{"formula": "NaAg2TiF7", "sg": "Cm", "xc": "GGA-PBEsol", "mean distance from Ag to its 9 nearest neighbours [Å]": 2.647, "mean distance from Na to its 9 nearest neighbours [Å]": 2.590}
{"formula": "AlIn3N4", "sg": "R3m, rhombohedral", "xc": "MACE-MPA-0 (machine-learned potential)", "formation energy [eV per atom]": -0.2}
{"formula": "Pb3Fe2Mn", "sg": "Cmmm, orthorhombic", "xc": "PBEsol+DMFT", "largest lasting moment of a d shell in the paramagnet [μB]": 3.376, "largest instantaneous moment of a d shell [μB]": 3.557}
{"formula": "beta-KrF2", "sg": "P42/mnm", "case": "at 2 GPa", "xc": "DD-PBE0", "theoretical band gap [eV]": 6.7}
{"formula": "RbN3 (rubidium azide)", "sg": "P4/mmm, tetragonal", "xc": "SevenNet-l3i5+D3(BJ) (machine-learned potential)", "lowest optical phonon at the zone centre (negative if imaginary) [cm⁻¹]": 86.84}
{"formula": "BaSrSn", "sg": "P4/nmm", "xc": "r²SCAN", "electron effective mass [electron masses]": 0.12}
{"formula": "MoLa6O12", "sg": "R-3, rhombohedral", "xc": "GGA-PBEsol", "remark": "doubtful", "hole mass (harmonic mean over directions) [m_e]": 2.781}
{"formula": "GaTi2C", "sg": "R-3m, rhombohedral", "xc": "GGA-PBEsol", "volume [Å³ per atom]": 13}
{"formula": "Al3PtHf2", "sg": "Cmmm, orthorhombic", "case": "on the lattice of Ti2PtAl3", "xc": "LDA", "density of states within about 0.2 eV of the Fermi level [states/eV per atom]": 0.520}
{"formula": "SnFe6Ge", "sg": "P4/mmm, tetragonal", "case": "on the lattice of Fe6AlGe", "xc": "HSE", "lowest optical phonon at the zone centre (negative if imaginary) [cm⁻¹]": 116.8}
{"formula": "Al3AgZr2", "sg": "R-3m, rhombohedral", "xc": "PET-OMat-S (machine-learned potential)", "remark": "without LO-TO splitting", "highest zone-center phonon [cm⁻¹]": 437}
{"formula": "Cr3N2", "sg": "R-3m, rhombohedral", "xc": "SevenNet-0 (machine-learned potential)", "lowest optical phonon at the zone centre (negative if imaginary) [cm⁻¹]": 82.57}
{"formula": "PbPt3Ti3Si2", "sg": "Imm2, orthorhombic", "case": "on the lattice of Ti3Pt3GeSi2", "xc": "r²SCAN", "mean distance to the nearest neighbour [Å]": 2.461, "mean distance from the Pb site to its 10 nearest neighbours [Å]": 2.849}
{"formula": "Ta3Ga2", "sg": "P4/mbm", "xc": "PET-OMAD-S (machine-learned potential)", "volume [Å³ per atom]": 16}
{"formula": "Bi2Ag2S3Se", "sg": "C2, monoclinic", "xc": "GW (G₀W₀@HSE06)", "theoretical band gap [eV]": 1.2}
{"formula": "In2GaAsSb2", "sg": "P3m1", "case": "-1.5% biaxial strain in the (0001) plane", "xc": "SG4", "energy relative to the unstrained cell [meV/atom]": 4.475, "mean in-plane stress, positive in tension [GPa]": -1.583}
{"formula": "OsP4 (osmium tetraphosphide)", "sg": "C2221, orthorhombic", "xc": "r²SCAN", "formation energy [eV per atom]": -0.4}
{"formula": "Pb3SnSe3Te", "sg": "R3m", "case": "-2% biaxial strain in the (0001) plane", "xc": "r²SCAN", "lattice constant a [Å]": 4.314, "lattice constant c [Å]": 44.43, "density [g/cm³]": 7.684, "mean distance to the nearest neighbour [Å]": 3.007, "strain normal to the (0001) plane [%]": 2.637}
{"formula": "AlRhWNb", "sg": "P4mm, tetragonal", "xc": "PET-MAD-S 1.6 (machine-learned potential)", "remark": "without LO-TO splitting", "highest zone-center phonon [cm⁻¹]": 316}
{"formula": "NbTi2ZrN4", "sg": "P4/mmm, tetragonal", "xc": "HSE", "remark": "doubtful: it includes the strain energy of another functional's geometry", "formation energy [eV per atom]": -1.6}
{"formula": "MgZrRu4", "sg": "F-43m", "case": "on the lattice of MgZrFe4", "xc": "GGA-PBEsol", "density of states within about 0.2 eV of the Fermi level [states/eV per atom]": 0.832}
{"formula": "B2 cobalt monoaluminide", "sg": "Pm-3m, cubic", "case": "+1.2% shear strain between [110] and [001]", "xc": "rSCAN", "density of states within about 0.2 eV of the Fermi level [states/eV per atom]": 0.406, "mean Fermi velocity [10⁵ m/s]": 3.111, "energy relative to the unstrained cell [meV/atom]": 1.328, "shear stress [GPa]": 1.910}
{"formula": "AlVO4", "sg": "C2/m", "xc": "r²SCAN", "formation energy [eV per atom]": -2.8}
{"formula": "Al2GaAs3", "sg": "P3m1, trigonal", "xc": "HSE", "theoretical smallest direct gap [eV]": 2.034}